compound, system, functional, remark, result
Ru(0001) with 1 ML of H in fcc sites, "reacted SiMe2(NMe2)2 (turned into C6H19N2Si (with H from the slab, with no bond to the surface)), 0.99 nm⁻² coverage", r²SCAN on r²SCAN+rVV10 geometries, other products may be lower, Φ_(surface+adsorbate) 2.41 eV
superlattice of alternating (110) layers of rock-salt MgO and BeO, "7 and 1 cation planes in turn, stress-free, space group Pm, pseudocubic axes a ≤ b", r²SCAN+rVV10, not checked against measurements, unit cell parameter a 4.154 Å; b-axis lattice constant 4.154 Å; cell length c 4.205 Å; V/f.u. 18.14 Å³; maximum angular distortion of the unit cell from 90° 0.8 °